Computed values

bare a-InGaZnO4, surface In atom (bonded to 4 O, and to F of the adsorbate; 1.2 Å below the adsorbate-free surface's top heavy atom) beside intact adsorbed SiF4, surface concentration Γ = 0.86 nm⁻² by r2SCAN ΔSCF on r2SCAN+rVV10 geometries (remark: its lab check passed, but had no case like this; one small patch, and a learned potential made the glass; its calibration, in a metal, may not carry over) => core-level In 3d5/2 binding energy (from the vacuum level of the adsorbate-free surface, calibrated to one measured line) 450.90 eV
SiH3CH3 on Si-terminated MnP-type RhSi(011), axes b < a < c by detailed balance with unit sticking on r2SCAN+rVV10//rev-vdW-DF2 (remark: the same calculation in rev-vdW-DF2 missed its lab check on binding energies) => log10 of the desorption rate constant in s⁻¹ (200 °C) 9.8, log10 of the desorption rate constant in s⁻¹ (300 °C) 10.8, log10 of the desorption rate constant in s⁻¹ (400 °C) 11.4
clean Ru(0001), reaction C2H5O* + H2 → EtOH + H* at a full inhibitor layer of ethanol (bound by EtOH → C2H5O* + ½ H2; 5.7 per nm²), supercell area of 1.57 nm² by r2SCAN+rVV10 (remark: this method missed its lab check on layers' densities and losses) => reaction energy (from the separated reactants to the adsorbed products) -0.86 eV, reaction energy (from the separated reactants to the separated products) -0.02 eV, desorption energy of the gaseous product 0.85 eV
gas-phase dissociative electron attachment e⁻ + APTES → CH3CH2OSi(OCH2CH3)CH2CH2CH2NH2⁻ + OEt, parent molecule: (3-aminopropyl)triethoxysilane by PBE0-D3(BJ)//ωB97X-D3(BJ) (remark: not checked against measurements; a structure keeps a stray imaginary mode) => thermochemical threshold energy at 0 K 3.69 eV
Al7BN8 [Cm], Na atom occupying a B lattice site, ordered phase of the alloy by r2SCAN with HSE06 band edges + a polaron self-interaction correction => zero phonon line (electron capture at charge -1) 3.37 eV, relaxation energy (electron capture at charge -1) 0.70 eV, mean phonon energy (electron capture at charge -1) 84 meV, lower bound on the Huang Rhys factor (electron capture at charge -1) 8.4, classical barrier to nonradiative capture (electron capture at charge -1) 2.54 eV, emission width at 300 K (electron capture at charge -1) 0.59 eV
polar orthorhombic (Pca21) Hf0.5Zr0.5O2 with Ti on 6.25% of the cation sites, clamped to the polar phase's (001) plane at 0% biaxial strain, in its own lowest orientation, one quasi-random Hf15Zr15Ti2O64 cell by r2SCAN+rVV10 (remark: not checked against measurements) => shortest edge of the pseudocubic cell 5.019 Å, middle edge of the pseudocubic cell 5.049 Å, longest edge of the pseudocubic cell 5.243 Å
interstitial Co inside the layer in free-standing monolayer 1T-PtSe2 by r2SCAN+rVV10 (remark: the same atoms are lower as another defect; such values missed their lab check) => transition level above valence band (+1/0) 0.02 eV, transition level below conduction band (+1/0) 1.55 eV, transition level relative to the vacuum level (+1/0) -5.93 eV
free-standing (010) slab of antipolar orthorhombic (Pbca) HfO2 with 8 cation layers, indices defined for lattice constants 10.0, 5.2, 5.0 Å, nothing adsorbed by one-shot HSE06 on r2SCAN+rVV10 orbitals and geometries (remark: not checked against measurements; the k-mesh can miss a band edge) => electron affinity (from the bulk band edge, mean of both faces) 3.88 eV
the gas-phase dissociative ionization e⁻ + InMe(NH2)2 → InMe(NH2)⁺ + NH2 + 2 e⁻ by PBE0-D3(BJ)//ωB97X-D3(BJ) (remark: not checked against measurements) => thermochemical threshold energy at 0 K 9.22 eV
gaseous Ta(NtBu)(NEtMe), name: (tert-butylimido)(ethylmethylamido)tantalum by r2SCAN-D4//ωB97X-D3(BJ) (remark: not checked against measurements) => vertical ionization energy 5.84 eV, adiabatic ionization energy (the cation is rearranged) 5.55 eV, vertical electron affinity 0.44 eV, adiabatic electron affinity 0.64 eV, anion vertical detachment energy 1.02 eV
the gas-phase dissociative electron attachment e⁻ + SiMe3(nBu) → SiMe2(nBu) + CH3⁻ by ωB97M-V//ωB97X-D3(BJ) (remark: not checked against measurements) => thermochemical threshold energy at 0 K 3.99 eV
OH/H-terminated Si(100)-(2×1) (one of each per dimer, all OH on the same side of the dimer row), gain peak (mostly the O-H stretch of OH bonded to Hf and Si) in the infrared difference spectrum (after less before, reacting groups only, field normal to the surface, 20 cm-1 line width) of the step O-H* + HfCl4 → O-HfCl3* + HCl, simulation cell of 1.2 nm² by r2SCAN+rVV10 (remark: the product may have lower forms) => harmonic wavenumber 3684 cm-1
aluminium arsenide, Bi atom occupying an As lattice site by DD-RSH-CAM => distance from the Bi atom to its nearest neighbour, Al (charge +1) 2.64 Å, displacement of the Bi atom from the lattice site (charge +1) 0.06 Å, distance from the Bi atom to its nearest neighbour, Al (charge 0) 2.62 Å, displacement of the Bi atom from the lattice site (charge 0) 0.00 Å
baddeleyite (zirconium oxide), Zn atom occupying a Zr lattice site by HSE06 (remark: the host's gap may be too narrow) => transition level above valence band (0/-2) 1.40 eV, transition level below conduction band (0/-2) 3.87 eV
EtSH adsorbed on amorphous SiO2 with 4.1 F per nm², associative (non-dissociative) adsorption at 0.69 nm⁻² by r2SCAN+rVV10 (remark: one small patch, and a learned potential made the glass; the surface is metastable, as it has a lower form) => deformation energy of the surface 0.02 eV, deformation energy of the adsorbate 0.00 eV, interaction energy of the deformed adsorbate and surface -0.47 eV, nonlocal dispersion term of the adsorption energy -0.28 eV
gaseous SeS, name: selenium monosulfide by CCSD(T)//ωB97X-D3(BJ) (remark: not checked against measurements) => vertical ionization energy 9.02 eV, adiabatic ionization energy 9.04 eV, vertical electron affinity 1.62 eV, anion vertical detachment energy 1.88 eV
amorphous In-Ga-Zn-O (In:Ga:Zn = 3:1:1), In atom (bonded to 5 O; to 6 O without the defect; 2.72 Å from the defect) at an O vacancy holding two H (charge +2; as one H on metal and a hydroxyl; the missing O was bonded to 3 In; nearest metals In at 1.8 Å, In at 2.5 Å, In at 2.7 Å, Zn at 3.3 Å and In at 3.5 Å) by LAK on r2SCAN geometries (remark: such values missed their lab check, which had only other elements; a learned potential made the glass) => quadrupole coupling C_Q of ¹¹⁵In 354 MHz
clean Mo(110), reaction [C4H9S]* + GaCl3 → Cl* + [C4H9S]GaCl2* at a full inhibitor layer of butanethiol (bound by BuSH → C4H9S* + ½ H2; 5.9 per nm²), A = 1.54 nm², P = 10 Pa by transition-state theory on optB88-vdW//r2SCAN+rVV10 (remark: not checked against measurements; from a constrained structure, not a true saddle; the top may be a constrained point on the way into the layer; with estimated vibrations) => log10 of the net rate per site in s⁻¹, ignoring competing reactions (150 °C) -17.1, log10 of the net rate per site in s⁻¹, ignoring competing reactions (250 °C) -13.9, log10 of the net rate per site in s⁻¹, ignoring competing reactions (350 °C) -11.6
alpha-gallia, Zr atom occupying a Ga lattice site by r²SCAN => distance from the Zr atom to its nearest neighbour, O (charge +1) 2.01 Å, displacement of the Zr atom from the lattice site (charge +1) 0.06 Å
clean TiN(100), reaction CH3S* → CH3* + S* at a full inhibitor layer of methanethiol (bound by MeSH → CH3S* + ½ H2; 6.2 per nm²), supercell area of 1.78 nm² by optB88-vdW//r2SCAN+rVV10 (remark: r2SCAN+rVV10 missed its lab check on layers' densities and losses; the products may lie far above their lowest places) => reaction energy (to the adsorbed products) 1.03 eV
gas-phase dissociative electron attachment e⁻ + MoMeCl5 → MoCl5 + CH3⁻ by B2GP-PLYP-D3(BJ)//ωB97X-D3(BJ) (remark: not checked against measurements) => thermochemical threshold energy at 0 K 0.66 eV
alpha-Si3N4 [P31c], Na on Si's site, on the 6c site with 4 N neighbours at a mean 1.74 Å by HSE06 (remark: this charge state isn't settled) => distance from the Na atom to its nearest neighbour, N (charge -3) 2.04 Å, displacement of the Na atom from the lattice site (charge -3) 0.14 Å
N2H4 adsorbed on Ir(111) by detailed balance with unit sticking on RPBE//rev-vdW-DF2 (remark: the same calculation in rev-vdW-DF2 missed its lab check on binding energies) => log10 of the desorption rate constant in s⁻¹ (200 °C) 10.3, log10 of the desorption rate constant in s⁻¹ (300 °C) 11.4, log10 of the desorption rate constant in s⁻¹ (400 °C) 12.2
the aqueous cleavage of the Si-H bond of Si(OH)F2-H by OH⁻, 3 further explicit waters, etchant at 1 mol/L, an alternative to the lowest path found, associative path by ωB97M-V/C-PCM//B3LYP-D4 (remark: this method missed its lab check) => Gibbs energy barrier at 25 °C (largest rise from the reactants or any minimum reached first) 88.2 kJ/mol
gaseous Ge(OH)4, name: tetrahydroxygermane by ωB97M-V//ωB97X-D3(BJ) => O 2p share of the extra electron's orbital in the relaxed anion 34 %, Ge 4s share of the extra electron's orbital in the relaxed anion 28 %, Ge 4p share of the extra electron's orbital in the relaxed anion 23 %, H 1s share of the extra electron's orbital in the relaxed anion 4 %, share of the extra electron's orbital in the relaxed anion that lies outside the free atoms' occupied shells 8 %, root-mean-square radius of the extra electron's orbital in the relaxed anion 1.9 Å
Au [Fm-3m], Ta on Au's site at the intrinsic stacking fault on (111) by r²SCAN (remark: not checked against measurements) => segregation energy (on the site nearest the fault plane, negative if bound) 0.085 eV, segregation energy (on the lowest site near the fault, negative if bound) 0.013 eV
a-In-Ga-Zn-O (In:Ga:Zn = 1:2:1) containing an F_i defect, Fermi energy at EC, chemical potential set by ½F2 by r²SCAN (remark: a learned potential made the glass; not checked against measurements) => standard deviation over sites of the formation energy (charge -1) 0.20 eV
amorphous In-Ga-Zn-O (In:Ga:Zn = 1:1:2), O atom (bonded to 2 Ga and 1 Zn; 3.54 Å from the defect) at interstitial H (charge -1; as H on metal; nearest metals Ga at 1.6 Å, Zn at 2.1 Å, Ga at 2.6 Å, Zn at 2.7 Å and Ga at 3.1 Å) by r²SCAN (remark: not checked against measurements; a learned potential made the glass; usually not the lowest form at this charge; without the cell's charged background, about 0.2 eV higher per unit of positive charge; with the core hole its sign may differ) => initial-state O 1s binding-energy shift (relative to its element's mean in the defect-free film) -0.12 eV, initial-state O 1s binding-energy shift (relative to the same atom without the defect) -0.25 eV
Cu2O(100) slab with 5.6 bridge-bonded OH per nm² (native Cu oxide model), reaction aniline → NHPh* + H* (by N-H scission), supercell area of 1.43 nm² by rev-vdW-DF2//r2SCAN+rVV10 (remark: r2SCAN+rVV10 missed its lab check on barriers) => activation barrier (from the adsorbed state) 0.74 eV, transition-state energy (relative to the separated reactants) -0.02 eV
the gas-phase dissociation ZrBr → Zr + Br by r2SCAN-D4//ωB97X-D3(BJ) (remark: not checked against measurements; includes a large, rough spin-orbit shift; a ground state's spin is unsure; an atom's spin-orbit lowering may be too small) => bond dissociation energy at 0 K 4.46 eV
gas-phase reaction CH3CH2CH2CH2CH3 → CH3CH2CH2 + C2H5 by optB88-vdW//PBE0-D3(BJ) => reaction enthalpy at 298 K 349.0 kJ/mol
gallium(III) nitride, Na atom occupying a Ga lattice site, direction-averaged, q = -2, n_def = 1e20 cm⁻³, carrier-phonon scattering not included by HSE06 (partly with r2SCAN force constants) + T-matrix and Boltzmann transport (remark: the same calculation in r2SCAN missed its lab check on dopants that give free carriers) => lattice thermal conductivity at 300 K (with only the defect's mass change) 177 W/(m K)